Calculated properties

Compound  System  Method  Remark  log10 k for the surface reaction of the adsorbed reactant (k in s⁻¹, 300 °C)  log10 k for the surface reaction of the adsorbed reactant (k in s⁻¹, 400 °C)
amorphous SiO2 with 4.1 OH per nm²  reaction (O)2Si(SiCl3)Cl* + H2O → (O)2Si(SiCl3)(OH)* + HCl (co-reactant's ligand exchange; following O-H* + Si2Cl6 → O-Si(SiCl3)Cl2* + HCl and then O-H* + O-Si(SiCl3)Cl2* → (O)2Si(SiCl3)Cl* + HCl; the grafted Si is bonded to two O of the surface; SiCl3 = trichlorosilyl), 1.45 nm² cell  transition-state theory on HSE06-D3(BJ)//r2SCAN+rVV10 with a CCSD(T) cluster correction  r2SCAN+rVV10 missed its lab check on barriers; a higher saddle may lie on the way; one patch of a glass that a learned potential made  3.6  4.7